crystal  theory  remark  result
LaCu2(10-11) (P6/mmm) contact on NaBr(100) (Fm-3m)  r²SCAN+rVV10 with HSE06 band edges  this method failed a lab check: a barrier's change between two metals on one substrate  Schottky barrier Φn 0.933 eV; Schottky barrier Φp 4.40 eV
Ca(001)/TaN-terminated ε-Fe2N-type Ta2N(10−11)  r²SCAN+rVV10  -  work of separation 1.83 J m-2; min(W_sep, 2γ_metal) 1.10 J m-2; Young contact angle θY 0 degrees; film–substrate separation 1.79 Å
a-Al0.8Sr0.2O1.4 deposited on 4H-SiC  DFT-r2SCAN  a learned potential made the glass  volumetric mass density of the gate dielectric 3.07 g/cm3; optical permittivity of the dielectric 2.59
GaGeTe(0001) (R-3m)/InP(111)A (F-43m), fit 2  r²SCAN+rVV10 with HSE06 band edges  -  Ev(GaGeTe) - Ev(InP) -0.263 eV; Ec(GaGeTe) - Ec(InP) -0.841 eV
I4/mmm VNi3(112) on C2/c Y2GeO5(20-1)  r²SCAN+rVV10  -  smallest cross-interface atomic separation 1.75 Å; dipole potential step across the interface 1.32 eV
BiOCl(001) (P4/nmm)/SrTiO3(100) (Pm-3m)  r²SCAN+rVV10 with HSE06 band edges  -  Ev(BiOCl) - Ev(SrTiO3) -1.90 eV; Ec(BiOCl) - Ec(SrTiO3) -1.87 eV
P42/mnm ZnF2(110) on I41/amd ZrSiO4(100)  r²SCAN+rVV10 with HSE06 band edges  -  Ev(ZnF2) - Ev(ZrSiO4) -0.438 eV; Ec(ZnF2) - Ec(ZrSiO4) -0.774 eV
Sc2O3(100) (Ia-3)/SiC(100) (F-43m)  r²SCAN+rVV10 with HSE06 band edges  -  Ev(Sc2O3) - Ev(SiC) -1.12 eV; Ec(Sc2O3) - Ec(SiC) 2.34 eV
Ni2In3(01-11) (P-3m1)/Cu(111) (Fm-3m), fit 2  r²SCAN+rVV10  -  work of separation 2.36 J m-2; smallest cross-interface atomic separation 2.52 Å; contact potential difference (CPD) -0.686 eV
Ti3Al(0001) (P6_3/mmc)/AlAs(110) (F-43m)  r²SCAN+rVV10  this method failed a lab check: work of separation  work of separation 2.33 J m-2
PrOCl(001) (P4/nmm)/SiC2N4(100) (Pn-3m)  r²SCAN+rVV10 with HSE06 band edges  4f levels left out  Ev(PrOCl) - Ev(SiC2N4) -0.649 eV; Ec(PrOCl) - Ec(SiC2N4) -0.320 eV
AlTaO4(010) (Pbcn)/GaSb(110) (F-43m)  r²SCAN+rVV10  -  work of separation 0.280 J m-2; smallest cross-interface atomic separation 2.11 Å; dipole potential step across the interface 0.107 eV